Formula, Space group, System, Method, Calculated band gap [eV]
Ni2CuSb, -, "(110) film, about 10 Å thick, with Zn for the outermost Cu", HSE, 0.0
Mn3Ga4 (0001), R-3m, 6.5 Å film, PBEsol+DMFT, 0.0
Ta2Nb2C3 (10-11), R-3m, 10.7 Å film, HISS, 0.0
CaTiN2, Pmmn, -, HISS, 2.5
Cs4Ba2Cl4IBr3, Amm2, -, r²SCAN, 4.6
Ti4C2SSe (11-20), P-6m2, 4.8 Å film, GGA-PBEsol, 0.0
Zn4Ga5Al2, C2/m, "(001) surface, 12.1 Å film", LDA, 0.0
NbPd6Zn, P4/mmm, -, HISS, 0.0
In2AlGa3As4Sb2, P1, -, TASK, 1.0
VMoP2 (10-10), P-3m1, 5.4 Å film, PBEsol+DMFT, 0.0
Ti4CO3, Pm-3m, -, WC, 0.0
K3BP2 (110), C2/c, 18.5 Å film, GGA-PBEsol, 1.5